H_i defect in amorphous In-Ga oxide, cation ratio In:Ga = 1:5, 180-atom sample no. 7
functional: r²SCAN
remark: a learned potential made the glass; not checked against measurements
mean energy over all O sites relative to the most stable form found, charge +1: 0.85 eV
standard deviation of the energy over all O sites, charge +1: 0.34 eV

amorphous indium gallium zinc oxide (In:Ga:Zn = 3:2:1 in atomic ratio) with interstitial hydrogen, 174-atom sample no. 2
functional: r²SCAN
remark: a learned potential made the glass; not checked against measurements
mean energy over all O sites relative to the most stable form found, charge +1: 0.80 eV
standard deviation of the energy over all O sites, charge +1: 0.38 eV

amorphous indium gallium zinc oxide (In:Ga:Zn = 5:1:6 in atomic ratio) with interstitial hydrogen, 162-atom sample no. 6
functional: r²SCAN
remark: a learned potential made the glass; not checked against measurements
mean energy over all O sites relative to the most stable form found, charge +1: 0.53 eV
standard deviation of the energy over all O sites, charge +1: 0.30 eV

O vacancy in amorphous In–Ga–Zn–O with a cation ratio In:Ga:Zn of 4:2:3, 168-atom sample no. 6
functional: r²SCAN
remark: a learned potential made the glass; not checked against measurements
mean energy over all O sites relative to the most stable form found, charge +2, each only locally relaxed: 1.57 eV
standard deviation of the energy among all O sites at charge state +2 after local relaxation only: 0.68 eV

an O vacancy in amorphous Ga-Zn oxide (Ga:Zn = 1:5), 150-atom sample no. 7
functional: r²SCAN
remark: a learned potential made the glass; not checked against measurements
mean energy over all O sites relative to the most stable form found, charge +2, each only locally relaxed: 1.61 eV
standard deviation of the energy among all O sites at charge state +2 after local relaxation only: 0.71 eV

interstitial H in amorphous InGaZnO4 (cooled at 3 K/ps), 168-atom sample no. 4
functional: r²SCAN
remark: a learned potential made the glass; not checked against measurements
mean energy over all O sites relative to the most stable form found, charge +1: 0.82 eV
standard deviation of the energy over all O sites, charge +1: 0.39 eV

interstitial H in amorphous In-Ga-Zn oxide (In:Ga:Zn = 2:1:2), 161-atom sample no. 6
functional: r²SCAN
remark: a learned potential made the glass; not checked against measurements
mean energy over all O sites relative to the most stable form found, charge +1: 0.88 eV
standard deviation of the energy over all O sites, charge +1: 0.42 eV

amorphous indium gallium zinc oxide (In:Ga:Zn = 1:4:1 in atomic ratio) with interstitial hydrogen, 174-atom sample no. 5
functional: r²SCAN
remark: a learned potential made the glass; not checked against measurements
mean energy over all O sites relative to the most stable form found, charge +1: 1.09 eV
standard deviation of the energy over all O sites, charge +1: 0.44 eV

H_i defect in amorphous In-Zn oxide, cation ratio In:Zn = 2:1, 168-atom sample no. 1
functional: r²SCAN
remark: a learned potential made the glass; not checked against measurements
mean energy over all O sites relative to the most stable form found, charge +1: 0.76 eV
standard deviation of the energy over all O sites, charge +1: 0.38 eV

interstitial H in amorphous In-Ga-Zn oxide (In:Ga:Zn = 5:1:3), 168-atom sample no. 2
functional: r²SCAN
remark: a learned potential made the glass; not checked against measurements
mean energy over all O sites relative to the most stable form found, charge +1: 1.20 eV
standard deviation of the energy over all O sites, charge +1: 0.40 eV

interstitial H in amorphous In-Ga-Zn oxide (In:Ga:Zn = 1:2:1), 171-atom sample no. 3
functional: r²SCAN
remark: a learned potential made the glass; not checked against measurements
mean energy over all O sites relative to the most stable form found, charge +1: 0.96 eV
standard deviation of the energy over all O sites, charge +1: 0.34 eV

H_i defect in amorphous In-Ga oxide, cation ratio In:Ga = 1:1, 180-atom sample no. 4
functional: r²SCAN
remark: a learned potential made the glass; not checked against measurements
mean energy over all O sites relative to the most stable form found, charge +1: 1.08 eV
standard deviation of the energy over all O sites, charge +1: 0.43 eV

an O vacancy in amorphous Ga-Zn oxide (Ga:Zn = 2:1), 168-atom sample no. 5
functional: r²SCAN
remark: a learned potential made the glass; not checked against measurements
mean energy over all O sites relative to the most stable form found, charge +2, each only locally relaxed: 1.94 eV
standard deviation of the energy among all O sites at charge state +2 after local relaxation only: 0.79 eV

H_i defect in amorphous Ga-Zn oxide, cation ratio Ga:Zn = 1:2, 156-atom sample no. 2
functional: r²SCAN
remark: a learned potential made the glass; not checked against measurements
mean energy over all O sites relative to the most stable form found, charge +1: 1.17 eV
standard deviation of the energy over all O sites, charge +1: 0.42 eV

amorphous indium gallium zinc oxide (In:Ga:Zn = 3:1:2 in atomic ratio) with interstitial hydrogen, 168-atom sample no. 3
functional: r²SCAN
remark: a learned potential made the glass; not checked against measurements
mean energy over all O sites relative to the most stable form found, charge +1: 0.83 eV
standard deviation of the energy over all O sites, charge +1: 0.37 eV

an O vacancy in amorphous Ga-Zn oxide (Ga:Zn = 1:1), 162-atom sample no. 5
functional: r²SCAN
remark: a learned potential made the glass; not checked against measurements
mean energy over all O sites relative to the most stable form found, charge +2, each only locally relaxed: 1.91 eV
standard deviation of the energy among all O sites at charge state +2 after local relaxation only: 0.71 eV

H_i defect in amorphous In-Ga oxide, cation ratio In:Ga = 2:1, 180-atom sample no. 8
functional: r²SCAN
remark: a learned potential made the glass; not checked against measurements
mean energy over all O sites relative to the most stable form found, charge +1: 0.90 eV
standard deviation of the energy over all O sites, charge +1: 0.34 eV

H_i defect in amorphous In-Zn oxide, cation ratio In:Zn = 1:3, 153-atom sample no. 1
functional: r²SCAN
remark: a learned potential made the glass; not checked against measurements
mean energy over all O sites relative to the most stable form found, charge +1: 0.64 eV
standard deviation of the energy over all O sites, charge +1: 0.33 eV

H_i defect in amorphous In-Zn oxide, cation ratio In:Zn = 1:2, 156-atom sample no. 7
functional: r²SCAN
remark: a learned potential made the glass; not checked against measurements
mean energy over all O sites relative to the most stable form found, charge +1: 0.71 eV
standard deviation of the energy over all O sites, charge +1: 0.35 eV

vacant O site in amorphous In–Zn oxide (In:Zn = 5:1), 174-atom sample no. 7
functional: r²SCAN
remark: a learned potential made the glass; not checked against measurements
mean energy over all O sites relative to the most stable form found, charge +2, each only locally relaxed: 1.38 eV
standard deviation of the energy among all O sites at charge state +2 after local relaxation only: 0.61 eV

amorphous indium gallium zinc oxide (In:Ga:Zn = 2:3:1 in atomic ratio) with interstitial hydrogen, 174-atom sample no. 4
functional: r²SCAN
remark: a learned potential made the glass; not checked against measurements
mean energy over all O sites relative to the most stable form found, charge +1: 0.98 eV
standard deviation of the energy over all O sites, charge +1: 0.38 eV

H_i defect in amorphous In-Zn oxide, cation ratio In:Zn = 1:5, 150-atom sample no. 6
functional: r²SCAN
remark: a learned potential made the glass; not checked against measurements
mean energy over all O sites relative to the most stable form found, charge +1: 0.62 eV
standard deviation of the energy over all O sites, charge +1: 0.31 eV